rock-salt ZrC in Fm-3m was studied in PBEsol, where its DOS near E<sub>F</sub> (about ±0.4 eV) equals 0.157 states/eV per atom.
A neutral Sn interstitial in Sn3SiGe4 in P3m1 (32-atom cell) was studied in LDA, where its DOS near E<sub>F</sub> (about ±0.4 eV) equals 0.198 states/eV per atom.
CoNi<sub>3</sub>Si<sub>8</sub> in Cmmm was studied in PBEsol, where its DOS near E<sub>F</sub> (about ±0.4 eV) equals 0.191 states/eV per atom.
ThSbTe in P4/nmm was studied in PBEsol, where its DOS near E<sub>F</sub> (about ±0.4 eV) equals 0.537 states/eV per atom.
YRu3Si2 in P6/mmm was studied in RPBE, where its DOS near E<sub>F</sub> (about ±0.4 eV) equals 0.825 states/eV per atom.
Within r2SCAN, substitutional vanadium on the Nb site (next to 6 N) in Nb<sub>3</sub>CN<sub>2</sub> in Amm2 (x_V = 16.7%) (remark: doubtful: the average over energy may be far from the value at the Fermi level itself, and can even change the other way) is found to have a DOS near E<sub>F</sub> (about ±0.4 eV) of 0.426 states/eV per atom.
Within PBEsol, a neutral H interstitial in LiSb in P4/mmm (32-atom cell) (remark: doubtful) is found to have a DOS near E<sub>F</sub> (about ±0.4 eV) of 0.311 states/eV per atom.
A15 V<sub>3</sub>Si was studied in PBE (remark: doubtful), where its DOS near E<sub>F</sub> (about ±0.4 eV) equals 1.167 states/eV per atom.
Substitutional Ga on the Al site (Ga<sub>Al</sub>) in FeSi-type PtAl (x_Ga = 6.25%) was studied in r2SCAN (remark: doubtful), where its DOS near E<sub>F</sub> (about ±0.4 eV) equals 0.159 states/eV per atom.
Within LDA, Zr<sub>3</sub>TaC<sub>4</sub> in Pm-3m is found to have a DOS near E<sub>F</sub> (about ±0.4 eV) of 0.241 states/eV per atom.
Within PBEsol, substitutional W (W<sub>Mo</sub>) in body-centered cubic Mo (x_W = 12.5%) is found to have a DOS near E<sub>F</sub> (about ±0.4 eV) of 0.591 states/eV per atom.
Within PW91, Co<sub>2</sub>Pd in P-3m1 (biaxially strained by -1% in the (0001) plane ({111} in cubic notation)) (remark: doubtful: the average over energy may be far from the value at the Fermi level itself, and can even change the other way) is found to have a DOS near E<sub>F</sub> (about ±0.4 eV) of 0.987 states/eV per atom and a spin polarization near E<sub>F</sub> of -58.67 %.
Within LDA, substitutional Pd on the Ni site (Pd<sub>Ni</sub>) in FePt<sub>2</sub>Ni in P4/mmm (substituted fraction x = 1/8) (remark: not the ground state) is found to have a DOS near E<sub>F</sub> (about ±0.4 eV) of 1.028 states/eV per atom, a spin polarization near E<sub>F</sub> of -39.26 %, a total spin magnetic moment of the cell of 35.99 μ_B and a largest atomic spin magnetic moment of 3.024 μ_B.
Within LDA, Si<sub>5</sub>PC<sub>2</sub> in Cm (widely separated impurity pair) is found to have a DOS near E<sub>F</sub> (about ±0.4 eV) of 0.196 states/eV per atom and a defect–defect interaction energy (negative if attractive) of -1.313 eV.
Within PBEsol, In<sub>5</sub>Sn in R32 (+2% biaxial strain in the (0001) plane) is found to have a DOS near E<sub>F</sub> (about ±0.4 eV) of 0.485 states/eV per atom.
Within PBEsol, substitutional vanadium on the Ti site in ZrTiN<sub>2</sub> in R-3m (substituted fraction x = 1/7) is found to have a DOS near E<sub>F</sub> (about ±0.4 eV) of 0.415 states/eV per atom.